{"formula": "CeCu2SiGe", "sg": "I4mm", "xc": "PBEsol", "length of lattice vector a [angstrom]": 4.068, "unit cell dimension c [angstrom]": 9.839, "calculated density [g/cm3]": 7.503, "mean distance to the closest neighbouring atom [angstrom]": 2.516, "shortest bond length from Cu to its first coordination sphere [angstrom]": 2.356, "first-shell Cu bond distance (max.) [angstrom]": 2.429}
{"formula": "HfTaC2", "sg": "Cm", "case": "(001) in-plane biaxial strain of -3%", "xc": "r2SCAN", "length of lattice vector a [angstrom]": 9.863, "length of lattice vector b [angstrom]": 4.396, "unit cell dimension c [angstrom]": 6.516, "calculated density [g/cm3]": 14.22, "mean distance to the closest neighbouring atom [angstrom]": 2.198, "shortest bond length from Hf to its first coordination sphere [angstrom]": 2.198, "experimental value": "unstrained Ta0.5Hf0.5C (alloy, rock salt, Fm-3m): density 13.6 g/cm³ (X-ray diffraction)"}
{"formula": "BiPFe2O6", "sg": "R3m", "case": "in the ferromagnetic phase", "xc": "PBEsol", "length of lattice vector a [angstrom]": 5.393, "unit cell dimension c [angstrom]": 14.28, "calculated density [g/cm3]": 6.199, "mean distance to the closest neighbouring atom [angstrom]": 1.813}
{"formula": "cubic ZrO2", "case": "external pressure of 6 GPa", "xc": "PBE", "length of lattice vector a [angstrom]": 5.075, "calculated density [g/cm3]": 6.262, "mean distance to the closest neighbouring atom [angstrom]": 2.197, "experimental value": "ZrO2 (cubic fluorite, Fm-3m) at ambient pressure: a = 5.12 Å; ZrO2 (cubic, Fm-3m) at ambient pressure: density 5.89 g/cm³ (single crystal)"}
{"formula": "Ba2TiSnO6", "sg": "P4/mmm", "case": "(001) in-plane biaxial strain of +2.4%", "xc": "r2SCAN", "length of lattice vector a [angstrom]": 5.882, "unit cell dimension c [angstrom]": 4.017, "calculated density [g/cm3]": 6.420, "mean distance to the closest neighbouring atom [angstrom]": 2.193, "shortest bond length from Ba to its first coordination sphere [angstrom]": 2.891, "first-shell Ba bond distance (max.) [angstrom]": 2.941}
{"formula": "GaAlN2", "sg": "Cm", "case": "+2% biaxial strain in the (100) plane", "xc": "PBEsol", "length of lattice vector a [angstrom]": 11.42, "length of lattice vector b [angstrom]": 3.210, "unit cell dimension c [angstrom]": 7.606, "calculated density [g/cm3]": 4.628, "mean distance to the closest neighbouring atom [angstrom]": 1.919, "shortest bond length from N to its first coordination sphere [angstrom]": 1.894}
{"formula": "Li2CoNiO4", "sg": "Imma", "case": "initial space group Imma (variant 1)", "xc": "PBEsol", "length of lattice vector a [angstrom]": 5.605, "length of lattice vector b [angstrom]": 5.635, "unit cell dimension c [angstrom]": 8.190, "calculated density [g/cm3]": 5.020, "mean distance to the closest neighbouring atom [angstrom]": 1.939, "shortest interatomic distance involving Ni [angstrom]": 1.915}
{"formula": "Zr4Al3C6", "sg": "P6_3/mmc", "case": "uniaxially strained by +2% along [11-20]", "xc": "r2SCAN", "length of lattice vector a [angstrom]": 3.354, "unit cell dimension c [angstrom]": 32.92, "calculated density [g/cm3]": 5.300, "mean distance to the closest neighbouring atom [angstrom]": 2.167, "shortest bond length from Al to its first coordination sphere [angstrom]": 1.945, "first-shell Al bond distance (max.) [angstrom]": 2.071}
{"formula": "Lu4AlNbO10", "sg": "Cc", "case": "(001) in-plane biaxial strain of +4.5%", "xc": "PBE", "length of lattice vector a [angstrom]": 15.53, "length of lattice vector b [angstrom]": 7.162, "unit cell dimension c [angstrom]": 10.55, "calculated density [g/cm3]": 6.582, "mean distance to the closest neighbouring atom [angstrom]": 1.944, "shortest bond length from Al to its first coordination sphere [angstrom]": 1.787}
{"formula": "Pb4S3Se", "sg": "Cmmm", "case": "+1.5% biaxial strain in the (001) plane", "xc": "PBE", "length of lattice vector a [angstrom]": 8.703, "length of lattice vector b [angstrom]": 12.31, "unit cell dimension c [angstrom]": 4.240, "calculated density [g/cm3]": 7.343, "mean distance to the closest neighbouring atom [angstrom]": 3.028, "shortest bond length from Se to its first coordination sphere [angstrom]": 3.080}
{"formula": "Be3Cu", "sg": "C2/m", "case": "(010) in-plane biaxial strain of -2%", "xc": "LDA", "length of lattice vector a [angstrom]": 7.695, "length of lattice vector b [angstrom]": 2.730, "unit cell dimension c [angstrom]": 6.966, "calculated density [g/cm3]": 4.544, "mean distance to the closest neighbouring atom [angstrom]": 2.185, "shortest bond length from Cu to its first coordination sphere [angstrom]": 2.225}
{"formula": "Cr2OsO6", "sg": "P4_2/mnm", "xc": "PBE+U", "length of lattice vector a [angstrom]": 4.583, "unit cell dimension c [angstrom]": 9.157}
{"formula": "InGaAl2Sb4", "sg": "Amm2", "xc": "PBEsol", "length of lattice vector a [angstrom]": 4.418, "length of lattice vector b [angstrom]": 8.841, "unit cell dimension c [angstrom]": 12.45, "calculated density [g/cm3]": 4.954, "mean distance to the closest neighbouring atom [angstrom]": 2.677}
{"formula": "CeBi2FeO6", "sg": "R3", "case": "external pressure of 20 GPa", "xc": "PBEsol", "length of lattice vector a [angstrom]": 5.795, "unit cell dimension c [angstrom]": 12.14, "calculated density [g/cm3]": 10.02, "mean distance to the closest neighbouring atom [angstrom]": 2.003, "average distance from the Ce site to its 6 nearest neighbors [angstrom]": 2.202}
{"formula": "Pb2SiC", "sg": "Pmm2", "case": "-2.4% uniaxial strain along [001]", "xc": "rev-vdW-DF2", "length of lattice vector a [angstrom]": 3.180, "length of lattice vector b [angstrom]": 3.609, "unit cell dimension c [angstrom]": 8.091, "calculated density [g/cm3]": 8.128, "mean distance to the closest neighbouring atom [angstrom]": 2.242, "shortest bond length from Pb to its first coordination sphere [angstrom]": 2.423}
{"formula": "NbSn3S8", "case": "freestanding sheet", "xc": "PBE", "length of lattice vector a [angstrom]": 7.377, "mean distance to the closest neighbouring atom [angstrom]": 2.540, "thickness between the outermost atoms [angstrom]": 2.973}